Crystal & Symmetry & Method & Result \\
\hline
Sc$_6$GeP$_2$S$_3$ & C2/m & r2SCAN & average atomic basin volume of scandium from Bader analysis 10.8 Å3; average atomic basin volume of germanium from Bader analysis 28.4 Å3; average atomic basin volume of phosphorus from Bader analysis 26.9 Å3; average atomic basin volume of sulfur from Bader analysis 25.8 Å3 \\
Rh$_2$PdSi & P4/mmm & r2SCAN & average atomic basin volume of rhodium from Bader analysis 15.2 Å3; average atomic basin volume of palladium from Bader analysis 15.8 Å3; average atomic basin volume of silicon from Bader analysis 8.1 Å3 \\